Simulation summary

Q: What does PBE give for TiMoP2 (space group Imm2, orthorhombic)?
A: The volume is 14.8 Å^3/atom.

Q: What does r2SCAN give for CaIn4 (space group I4/mmm, tetragonal)?
A: The crystal density is 5.86 g cm⁻³, the atomization energy per atom is 2.62 eV atom⁻¹ and the Fermi-level density of states is 0.23 per eV per atom.